With LAK on r2SCAN geometries, we obtain for hexagonal AlN (P63mc) with Sc substituting for 2.78% of the Al atoms (1.3×10²¹ cm⁻³) (periodic array of neutral dopants, at the undoped r2SCAN lattice, no spin-orbit coupling) (remark: not checked against measurements) a mean energy of the Sc d level in the conduction band relative to the VBM of 5.85 eV, an onset of the Sc d band within the conduction band, measured from the valence band top of 5.54 eV, a maximum energy of the Sc d band within the conduction band (VBM = 0) of 6.30 eV, a fractional occupancy f of the Sc d resonance in the conduction band of 0.0 % and a Sc character of the Sc d level in the conduction band of 71 %.